Calculated properties

hexagonal cobalt metal (Co) [#194], C_i diffusion, ferromagnetic state, highest-energy saddle for three-dimensional migration, C–Co coordination number 4
functional: RPBE
remark: rough, from a coarse k-mesh
defect relaxation volume: 8.8 Å3

amorphous phase of In-Ga-Zn-O with 3:2:1 cation stoichiometry, nearest metal to an H on metal at an O vacancy holding one H (charge +1)
functional: LAK ΔSCF on r2SCAN geometries
remark: not checked against measurements; a learned potential made the glass; without the cell's charged background, about 0.2 eV higher per unit of positive charge; some sites include a lasting rearrangement of the glass
lowest In 3d binding energy shift among 10 In sites with respect to the In average in the defect-free film: -0.29 eV
In 3d BE shift vs. the defect-free film's In mean (highest of 10 sites occupied by In): 0.82 eV
average In 3d binding energy of the 4 sites bonded to 4 O and 1 H minus the average for In in the defect-free film: 0.21 eV
average In 3d binding energy of the 6 sites bonded to 5 O and 1 H minus the average for In in the defect-free film: 0.00 eV

the aqueous cleavage of the Si-O bond of SiH(CH3)2-OSiH3 (a cluster model of a silylated oxide or low-k film) by water (helped by H3PO4), 3 further explicit waters, etchant at 1 mol/L, associative path
functional: LC-ωPBE-D3(BJ)/SMD//B3LYP-D4
remark: this method missed its lab check; the change with temperature is unreliable
decadic logarithm of the Eyring–Polanyi rate per bond in s⁻¹ at 80 °C with etchant at 1 mol dm⁻³: -2.3
decadic logarithm of the Eyring–Polanyi rate per bond in s⁻¹ at 160 °C with etchant at 1 mol dm⁻³: -1.3

cubic BN (F-43m) with Sn on 1.56% of the B sites (1.3×10²¹ cm⁻³), periodic array of neutral dopants, at the undoped r2SCAN lattice, site symmetry -43m
functional: DFT (r2SCAN)
remark: not checked against measurements
mean bond distance between the tin atom and its first neighbours: 1.880 Å
Sn off-center displacement: 0.00 Å
mean radius R1 of the replaced atom's first coordination shell in the dopant-free host: 1.563 Å

amorphous form of In2O3, In atom (with a share of the trapped electrons; neighbours O at 2.14, 2.22, 2.22 and 2.29 Å; nearest metal In at 3.04 Å; 1.91 Å from the defect) at an O vacancy (charge 0; the missing O was bonded to 4 In; nearest metals In at 1.9 Å, In at 2.0 Å, In at 2.4 Å, In at 2.5 Å and In at 3.6 Å)
functional: DFT (r2SCAN)
remark: such values missed their lab check, which had only other elements; a learned potential made the glass; it may ionize in a larger cell
C_Q (e²qQ/h) of ¹¹⁵In: -252 MHz
asymmetry parameter of the nuclear quadrupole interaction: 0.64

F-bearing amorphous HfO2, rearranged, recoil ejection of F from the surface, individual trajectory of fluorine recoiling perpendicularly outward from 1.66 Å below the slab's highest atom, initial kinetic energy 10.02 eV, 2 F–Hf bonds to the surface, 0 K, 1.19 nm² cell
functional: r2SCAN molecular dynamics
remark: a learned potential made the glass
local magnetic moment in the atomic spheres of the F at 5.45 fs: 0.00 μB
local magnetic moment in the atomic spheres of the F at 11.47 fs: 0.00 μB
local magnetic moment in the atomic spheres of the F at 17.28 fs: 0.00 μB
local magnetic moment in the atomic spheres of the F at 25.46 fs: 0.00 μB
local magnetic moment in the atomic spheres of the F at 34.97 fs: 0.28 μB
local magnetic moment in the atomic spheres of the F at 43.86 fs: 0.36 μB

clean AlN(10-10), C atom (bonded to 3 F and C; one of 2 alike) of intact adsorbed hexafluoroacetylacetone (enol), surface coverage 1.08 nm⁻²
functional: r2SCAN ΔSCF on r2SCAN+rVV10 geometries
remark: its lab check passed, but had no case like this; at best metastable, as a reacted form is lower; less sure, as electrons probably drifted into a level that the hole pulls down
C 1s core-level binding energy (CLBE, from the surface's pre-adsorption vacuum level, aligned to one measured peak): 297.40 eV

wurtzite gallium(III) nitride [#186], iron–vacancy complex (Fe_Ga–V_N), M_tot = 4 μ_B at q = 0, M_tot = 3 μ_B at q = -1
functional: DD-r2SCAN
offset ΔQ of the potential energy curve minima for charge states 0 and -1: 3.40 amu^½ Å
peak atomic displacement for the 0/-1 charge-state pair: 0.37 Å

clean InAs(110), C atom (in CH3O; bonded to 3 H and O) of the adsorbed product of the step MeOH → OMe* + H* (MeOH dissociates at a bond to H), surface coverage 0.64 nm⁻²
functional: PBEsol ΔSCF on r2SCAN+rVV10 geometries
remark: its lab check passed, but had no case like this; the product may have lower forms
C 1s core-level binding energy (CLBE, from the surface's pre-adsorption vacuum level, aligned to one measured peak): 289.97 eV

splitting of the silicon–chlorine bond of Si(SiH3)3–Cl (a cluster mimicking silicon etched with a halogen) by OH⁻ in water, 1 M etchant, +6 explicit H2O, direct reaction, no adduct formed
functional: ωB97M-V/SMD//B3LYP-D4
remark: this method missed its lab check; rough, as its top isn't a saddle
effective activation Gibbs energy at 25 °C (maximum rise above the lowest preceding minimum, reactants included): 28.5 kJ mol⁻¹
decadic logarithm of the Eyring–Polanyi rate per bond in s⁻¹ at 25 °C with etchant at 1 mol dm⁻³: 7.8
Eyring log(k2/M⁻¹ s⁻¹) per bond at 25 °C and infinite dilution: 7.8

amorphous In-Ga-Zn oxide (In:Ga:Zn = 1:4:1), O atom (bonded to 1 In and 2 Ga; 3.55 Å from the defect) at an O vacancy (charge 0; the missing O was bonded to 1 In, 1 Ga and 1 Zn; nearest metals Ga at 1.5 Å, In at 1.8 Å, Zn at 2.5 Å, Ga at 3.3 Å and Ga at 3.5 Å)
functional: HSE06 on r2SCAN geometries
remark: such values missed their lab check; a learned potential made the glass
C_Q(¹⁷O): 5.27 MHz

orthorhombic dinickel silicide (Ni2Si) [#62], Co2Si prototype, b < a < c setting, [100] tensile loading, other stresses relaxed to zero
functional: DFT (PBEsol)
remark: the same calculation in r2SCAN missed its lab check
theoretical tensile strength, taken at the first true-stress peak: 5.95 GPa